vacuum-separated Hf0.5Zr0.5O2 (101) slab containing 5 cation planes and constructed from the tetragonal structure (space group P42/nmc), indices based on a 3.6 × 3.6 × 5.2 Å unit cell, layered Hf/Zr ordering, 3 adsorbed NH3 per face, 45 Å² surface cell / r2SCAN+rVV10 (remark: not checked against measurements; it may have no barrier to the lower form; only metastable) / absolute in-plane polar displacement of the cations with respect to the anions at mid-film 0.038 Å / abs. OOP polar displacement, cations vs. anions, film center 0.004 Å